Computed values

Crystal & Symmetry & Functional & Specific surface energy [J m⁻²] \\
\hline
Pt$_2$MnAl (112) surface & I4/mmm, no. 139 & r²SCAN & 1.42 \\
Al$_2$Si$_2$O$_7$ (001) surface & Pnma, no. 62 & r²SCAN & 1.07 \\